Simulation summary

LuScHfO₅ in Cmc2₁, orthorhombic, Cl substituting for O (ClO) (site 2 of 5), 1/20 substitution by HSE06 -> unit-cell parameter a 3.990 Å, b lattice parameter 10.58 Å, c 10.74 Å, per-atom volume change ΔV/V_0 0.292 %
La2FeSnO6 in R-3 by HSE06 (remark: not the ground state) -> maximum site-projected spin moment 3.667 μB
InSb₃STe₅ in Cm, monoclinic, sheet, 1 layer thick by vdW-DF3-opt2 -> calculated E_g^dir 0.676 eV
Hf2ZrS3Se3 in P31m by MACE-MPA-0+D3(BJ) (machine-learned potential) -> Hill-averaged shear modulus G_H 24.27 GPa, E_Hill 59.29 GPa, C11 132.2 GPa, C12 23.18 GPa, C13 7.11 GPa, C33 38.78 GPa
Hf2NbPd15Si3 in Cmmm by r²SCAN -> mean nearest-neighbour (NN) distance of hafnium for a coordination number of 12 2.816 Å
Pb₂Bi₂S₅ in P3̄m1, trigonal by rev-vdW-DF2 -> calculated E_g^dir 0.704 eV
Si₃GeS₄ in C2, monoclinic by SCAN (remark: doubtful: it includes the strain energy of another functional's geometry) -> ΔH_f -0.45 eV per atom
InSiTe3 in P-31m, W substituting for Te, 1 in 18 by r2SCAN+rVV10 (remark: doubtful: the moment doesn't fit the electron count, so bands are partly filled on this k-mesh) -> total magnetization of the cell 0.997 μB, maximum site-projected spin moment 0.851 μB
CuInSiO₄ in Imma, orthorhombic, Bi substituting for Si (BiSi), 1/6 substitution by HSE06 -> calculated largest energy gap near the Fermi level 1.072 eV, calculated energy separation between the highest filled and lowest empty states 0.496 eV, total magnetization of the cell 1 μB, maximum site-projected spin moment 0.424 μB
Sc2S3 in Fddd, In substituting for Sc (site 2 of 2), 1 in 16 by SG4 -> calculated largest energy gap near the Fermi level 0.842 eV, calculated energy separation between the highest filled and lowest empty states 0.842 eV; vs measured: undoped Sc2S3 (Fddd): band gap 2.8 eV
Ge₄Sn₅SiC₆ in Cm, monoclinic by PBEsol+D3(BJ) (remark: doubtful: it includes the strain energy of another functional's geometry) -> energy of mixing ΔE_mix (reference states: Ge₂Si₃C₃ and Ge₂Sn₃C₃, both in space group Pm) 12.97 meV atom⁻¹
Pd2GeSi in P21, (100) surface, 4.9 Å film by r2SCAN+rVV10 (remark: doubtful: it includes the strain energy of another functional's geometry) -> surface energy σ 0.85 J m-2
Rb2AgBiCl6 in I4/m by SG4 -> calculated electronic band gap 2.11 eV
Ta₂Sn₂S₇Se in P3m1, trigonal, neutral antisite S on the Sn sublattice (SSn) (site 2 of 2), 48 atoms/cell by r²SCAN -> density of electronic states g(E) within roughly 0.4 eV on either side of the Fermi level 0.295 states/eV per atom
RbAuSe in Cmcm, orthorhombic, (100) surface plane, 10.1 Å thin film by HISS -> calculated E_g^dir 2.847 eV
MgCdZn3Te5 in R3m by AM05 -> electron effective mass m* 0.09 m0